{"formula": "Co diffusion along the Σ7 (0001) twist grain boundary in hcp Ru", "xc": "RPBE", "remark": "the same calculation in r2SCAN missed its lab check", "total activation energy for diffusion along [31̄2̄0] [eV]": 3.25, "total activation energy for diffusion along [1̄54̄0] [eV]": 3.25, "activation energy in the easiest direction minus the bulk value [eV]": -1.33, "activation energy in the easiest direction minus the bulk value, plus the segregation energy [eV]": -1.53}